According to HSE06 on r2SCAN geometries, an O atom (bonded to 2 In and 1 Ga; 2.73 Å from the defect) at interstitial H (charge +1; as a hydroxyl; nearest metals Ga at 2.4 Å, Zn at 2.6 Å, Ga at 3.2 Å, In at 3.2 Å and Ga at 3.4 Å) in low-density amorphous InGaZnO$_4$ (4.75 g/cm³) (remark: such values missed their lab check; a learned potential made the glass; includes a lasting rearrangement of the glass) has a ¹⁷O C_Q of 5.51 MHz.